a parallel bilayer of H-WTe2 on GaS in AbbA BcB stacking (stacking sequence read from the bottom up, capital letters denote anions, lattice-matched by strain) was studied in optB86b-vdW (remark: not checked against measurements), where its potential step (top vacuum minus bottom vacuum) equals -15.6 mV, its rigid-layer shear mode frequency equals 12.9 cm⁻¹ and its layer-breathing phonon frequency with the layers treated as rigid equals 25.8 cm⁻¹.

Within optB86b-vdW, a bilayer of α-In2Se3-type Ga2Te3 (fourfold side down) in AbBcA AbBcA stacking (registry given bottom first, anions in caps) (remark: not checked against measurements; rough, as the gap is nearly or fully closed; a layer's own planes slip at some shifts, so it may keep its form only by symmetry) is found to have a potential step (top vacuum minus bottom vacuum) of -865.0 mV.